- hydroxylated monoclinic HfO2(-111) surface (2.3 terminal OH/nm², 2.3 bridging OH/nm²), Br atom (in Br3Hf; bonded to Hf) of the adsorbed product of the step O-H* + HfBr4 → O-HfBr3* + HBr, coverage 0.76 per nm²: r2SCAN ΔSCF on r2SCAN+rVV10 geometries (remark: not checked against measurements; the product may have lower forms) Br 3d5/2 XPS chemical shift referenced to the Br atom bonded to Hf in the free HfBr4 molecule -2.20 eV, initial-state contribution to the Br 3d5/2 core-level shift relative to Br bonded to Hf in gas-phase HfBr4 -1.30 eV, final-state contribution to the Br 3d5/2 core-level shift relative to Br bonded to Hf in gas-phase HfBr4 -0.90 eV
- Ru(0001) with 1 ML of H in fcc sites, Br atom (bonded to Ru of the surface) of reacted Br2 (split into 2 × Br (on Ru)), coverage 0.99 per nm²: PBEsol ΔSCF on r2SCAN+rVV10 geometries (remark: not checked against measurements; other products may be lower) ΔBE(Br 3d5/2) relative to Br-bonded Br in Br2 gas, after adding the adsorbate-free surface work function Φ -5.21 eV
- clean Cu(111) surface, Br atom (in BBr2; bonded to B) of reacted BBr3 (split into BBr2 (on Cu) and Br (on Cu)), coverage 1.14 per nm²: PBEsol ΔSCF on r2SCAN+rVV10 geometries (remark: not checked against measurements; other products may be lower) Br 3d5/2 core-electron binding energy shift (ΔCEBE) relative to Br bound to B in an isolated BBr3 molecule once the adsorbate-free substrate's work function is added -2.52 eV
- clean Ir(111) surface, Br atom (bonded to 3 Ir of the surface; one of 2 alike) of reacted Br2 (split into 2 × Br (on Ir)), coverage 0.98 per nm²: r2SCAN ΔSCF on r2SCAN+rVV10 geometries (remark: not checked against measurements; other products may be lower) ΔBE(Br 3d5/2) relative to Br-bonded Br in Br2 gas, after adding the adsorbate-free surface work function Φ -2.66 eV, initial-state term of ΔEB(Br 3d5/2) relative to Br bonded to Br in gaseous Br2 (adsorbate-free work function φ added to the surface EB) 0.98 eV, final-state contribution to the Br 3d5/2 core-level shift relative to Br bonded to Br in gas-phase Br2 after adding the work function of the adsorbate-free surface -3.64 eV
- (0001)-oriented α-Al2O3 with its surface hydroxylated to 15.3 bridging OH per nm², Br atom (bonded to Zr; accepting 2 H bonds from O; one of 4 alike) of intact adsorbed ZrBr4, coverage 0.73 per nm²: HSE06 ΔSCF on r2SCAN+rVV10 geometries (remark: not checked against measurements) Br 3d5/2 XPS chemical shift referenced to the Br atom bonded to Zr in the free ZrBr4 molecule -3.73 eV
- bare NiAl(110), Br atom (bonded to Al and 2 Ni of the surface) of reacted HBr (split into Br (on Al and Ni) and H (on Ni)), coverage 1.08 per nm²: r2SCAN ΔSCF on r2SCAN+rVV10 geometries (remark: not checked against measurements; other products may be lower) Br 3d5/2 core-electron binding energy shift (ΔCEBE) relative to Br bound to H in an isolated HBr molecule once the adsorbate-free substrate's work function is added -3.31 eV, initial-state contribution to the bromine 3d5/2 chemical shift from bromine bonded to hydrogen in HBr vapour, corrected by adding the adsorbate-free substrate's work function 0.76 eV, electronic relaxation part of the work-function-corrected bromine 3d5/2 XPS shift vs. Br attached to H in HBr vapour (Φ of the adsorbate-free surface added) -4.07 eV
- α-cristobalite SiO2(101) with 4.9 single silanols per nm², Br atom (bonded to Al; accepting an H bond from O; one of 2 alike) of intact adsorbed AlBr3, coverage 0.61 per nm²: HSE06 ΔSCF on r2SCAN+rVV10 geometries (remark: not checked against measurements) Br 3d5/2 XPS chemical shift referenced to the Br atom bonded to Al in the free AlBr3 molecule -1.25 eV
- pristine NiSi(010) in the Pnma setting with b as the smallest lattice parameter, Br atom (bonded to Si, and to Ni of the surface) of intact adsorbed SiBr4, coverage 0.89 per nm²: PBEsol ΔSCF on r2SCAN+rVV10 geometries (remark: not checked against measurements; the thin slab distorts; the surface is metastable, as it has a lower form; at best metastable, as a reacted form is lower) Br 3d5/2 core-electron binding energy shift (ΔCEBE) relative to Br bound to Si in an isolated SiBr4 molecule once the adsorbate-free substrate's work function is added -1.38 eV
- β-Si3N4(0001) with 6.0 NH2 and 6.0 NH per nm², Br atom (no bond to the surface; accepting 4 H bonds from N) of reacted HBr (split into Br (with no bond to the surface) and H (on N)), coverage 0.67 per nm²: PBEsol ΔSCF on r2SCAN+rVV10 geometries (remark: not checked against measurements; other products may be lower) Br 3d5/2 XPS chemical shift referenced to the Br atom bonded to H in the free HBr molecule -6.04 eV
- Si(100)-(2×1), with one H on each dimer atom, Br atom (in Br3Hf; bonded to Hf; one of 3 alike) of the adsorbed product of the step Si-H* + HfBr4 → Si-HfBr3* + HBr, coverage 0.85 per nm²: PBEsol ΔSCF on r2SCAN+rVV10 geometries (remark: not checked against measurements; the product may have lower forms) Br 3d5/2 XPS chemical shift referenced to the Br atom bonded to Hf in the free HfBr4 molecule -1.55 eV
- AlN(0001) with three NH2 and one NH3 per four outermost Al atoms, one on each, Br atom (no bond to the surface; accepting 3 H bonds from N) of reacted HBr (split into Br (with no bond to the surface) and H (on N)), coverage 1.00 per nm²: r2SCAN ΔSCF on r2SCAN+rVV10 geometries (remark: not checked against measurements; the slab has an unscreened polarization field; other products may be lower) Br 3d5/2 XPS chemical shift referenced to the Br atom bonded to H in the free HBr molecule -6.20 eV, initial-state contribution to the Br 3d5/2 core-level shift relative to Br bonded to H in gas-phase HBr -4.08 eV, final-state contribution to the Br 3d5/2 core-level shift relative to Br bonded to H in gas-phase HBr -2.12 eV